At the r2SCAN+rVV10 level, the reaction Si-CH3 + HBr → Si-Br + CH4 of one molecule with one Si-CH3 bond in organosilicate glass (SiCOH) with CH3/Si = 1/3 (Si₃₀C₁₀O₅₅H₃₀ model) (before reaction, with the molecule adjacent to one 1.83 Å bond selected for low transition-state energy, the Si under attack bound to 3 O and 1 C, the leaving C to 3 H and 1 Si at 110°, 110° and 112° from the bond) (remark: the glass is a bond-switching model) shows a net Bader charge of the silicon atom under attack of 3.16 e, an AIM charge on the departing carbon atom of -0.76 e, a partial charge (Bader) on the molecule's Br of -0.20 e and an AIM charge on the hydrogen atom being transferred of 0.19 e.

At the r2SCAN+rVV10 level, the reaction Si-O + H2 → Si-H + H-O of one molecule with one Si-O bond in non-crystalline SiOₓ of composition x = 1.75 (Si₄₀O₇₀ cell) (at one 1.65 Å bond picked for a low transition state, with the attacked Si bonded to 2 O and 2 Si, and the leaving O to 2 Si at an angle of 146° to the bond, at the transition state) (remark: the glass is a bond-switching model) shows a net Bader charge of the silicon atom under attack of 1.96 e, an AIM charge on the departing oxygen atom of -1.53 e, a QTAIM charge of the molecule's attacking H atom of -0.56 e and an AIM charge on the hydrogen atom being transferred of 0.55 e.